First-principles data

| Compound | Symmetry | Functional | Remark | Result |
|---|---|---|---|---|
| K2CrH5 | P4/mmm | PBEsol | - | unit-cell parameter a 5.946 Å; cell parameter along the c axis 3.519 Å; ρ 1.805 g cm⁻³; mean nearest-neighbour distance 1.988 Å |
| Mn2NiAl3 | P4/mmm | r²SCAN | doubtful | softest optical mode frequency at q = 0 (negative if unstable) 141.5 cm⁻¹ |